First-principles data

ZnNiFe4O8 (zinc nickel iron oxide) (R3m, rhombohedral), 300 K by r2SCAN+U => cubic anharmonicity of the forces at classical thermal amplitudes as a percentage of the harmonic term 18, four-phonon percentage of the total scattering rate of heat-carrying phonons 6, percent of lattice heat conduction due to interband phonon tunneling 9
ScNb3(PO4)6 (R3), holes by r2SCAN with spin–orbit coupling (remark: The holes are so heavy that they may hop rather than move in bands, which the calculation assumes) => Seebeck coefficient α for a doping density of 1e+18/cm³ at 600 K 806 μV K⁻¹, Seebeck coefficient α for a doping density of 1e+19/cm³ at 600 K 607 μV K⁻¹, Seebeck coefficient α for a doping density of 1e+20/cm³ at 600 K 408 μV K⁻¹, Seebeck coefficient α for a doping density of 1e+21/cm³ at 600 K 207 μV K⁻¹
Rh2GeAs (Pmc2_1, orthorhombic) by DFT (r2SCAN) => phonon energy at 50% accumulation of the 77 K electrical resistivity 13 meV
CuHg2AlSe4 (I-4) by HSE06 with spin–orbit coupling => S (undoped, 600 K) -521 μV K⁻¹, S (undoped, 900 K) -336 μV K⁻¹